Computed values

optB88-vdW predicts that a neutral Ir vacancy in Ir2Al3 in P-3m1 (45-atom cell) has a density of states within about 0.4 eV of the Fermi level of 0.458 states/eV per atom.
TM predicts that a sheet of HfZrS3Te in Pm (2 layers) (remark: doubtful) has an ionization energy of 5.02 eV.
PBEsol gives a neutral Sc vacancy (site 1 of 2) in InN7Sc4Y2 in C2/m, No. 12 (supercell size: 42 atoms) (remark: doubtful: the moment doesn't fit the electron count, so bands are partly filled on this k-mesh) a net spin moment of the cell of 0.858 μB and a largest spin moment on one atom of 0.089 μB.
r2SCAN gives the (100) surface of Ti2Bi in I4/mmm (4.1 Å film) (remark: doubtful: the cells may differ in a second way, such as a distortion that only some of them made, so their differences needn't come from the stated change) a surface energy of 1.32 J/m2.
rSCAN gives Mo substituting for Sn in rutile SnO2 in P42/mnm (1 in 8) (remark: doubtful: it includes the strain energy of another functional's geometry) a substitution energy of 0.04 eV.
r2SCAN predicts that the (11-20) surface plane of IrRhSi2Zn4 in P-6m2, No. 187 (film thickness 8.1 Å) has a mean distance to the nearest neighbour of 2.417 Å, a distance between the film's outermost nuclei of 6.144 Å and a shortest distance between two atoms of 2.234 Å.
r²SCAN-L gives SiTa2 in I4/mcm, No. 140 a density of states within about 0.4 eV of the Fermi level of 0.576 states/eV per atom.
optPBE-vdW predicts that B2Ir2Sn in I4/mmm, No. 139 has a theoretical band gap of 0.00 eV.